Calculated properties

Compound; Space group; System; Functional; Remark; net magnetic moment μ [μB per atom]
CoMn8(101) slab; I4/mmm; film 9.4 angstroms in thickness; PBEsol; doubtful; 0.30
GaNiPdMn; I-4m2; -; r2SCAN; -; 1.13
FeScGe(001) slab; I4/mmm; film 12.5 angstroms in thickness; PBEsol; doubtful; 0.06
Fe2Ir; Cmcm; (001) surface, 8.0 Å film; r2SCAN; not the ground state; 2.07
SrIrCoO6; P312; (11-20) surface, 7.6 Å film; LDA; doubtful; 0.11
NiEu2BaO5; Immm; -; HSE06; -; 1.56
Cu2CoSc3(010) slab; Cmmm; film 13.4 angstroms in thickness; HSE06; -; 0.00
RuCs2F2Br4; I4/mmm; -; PBEsol; -; 0.22
BiIr2O6(11-20) slab; P-31m; film 7.9 angstroms in thickness; r2SCAN; not the ground state; 0.20
Li2ReBr6; P-31m; sheet, 2 layers; LDA; not the ground state; 0.33
Li3CeBi2; C2/m; -; GAM; -; 0.18
MnTiO4(001) slab; P2/c; film 4.9 angstroms in thickness; PBEsol+U; not the ground state; 0.50
CrKS2(11-20) slab; P-3m1; film 3.6 angstroms in thickness; r2SCAN; -; 0.75
Ni5Ru(010) slab; Pmmn; film 11.2 angstroms in thickness; r2SCAN; -; 0.94
VTa2O6; C2/m; -; HSE06; -; 0.33
TiVZn4; P4/mmm; (110) surface, 7.7 Å film; WC; doubtful; 0.19